Compound & Symmetry & Case & Method & Volume [Å³ per atom] \\
\hline
CsAlAsH & P3m1 & +1.6% biaxial strain in the (0001) plane & TM & 24.5 \\